Crystal & Case & Functional & Remark & Isotropic ¹⁹F hyperfine coupling constant [MHz] & ¹⁹F axial hyperfine parameter (A∥ − a$_{iso}$)/2 [MHz] \\
\hline
wurtzite gallium(III) nitride & Sc dopant on a Ga site adjacent to F at an interstitial site, charge 0, spin 1/2, about Cs symmetry, nucleus: F with 1 Sc at 1.94 Å and 1 N at 2.17 Å, part of the defect, 2.17 Å from the atom with the most spin & PBEsol on HSE06 geometries & this charge is never the stable one; in a test radical the isotropic part was over 25% off the all-electron value & 244 & 169 \\